r2SCAN+rVV10//rev-vdW-DF2 predicts that the reaction CH2C(C)CH2* → CH2C(C)CH* + H* on Ru(10-11) (remark: the same calculation in rev-vdW-DF2 missed its lab check) has an energy barrier for the surface reaction from the adsorbed initial state of 0.55 eV.
RPBE//rev-vdW-DF2 gives NH* + * → H* + N* on Mo(321), with * a surface site an energy barrier for the surface reaction from the adsorbed initial state of 1.04 eV.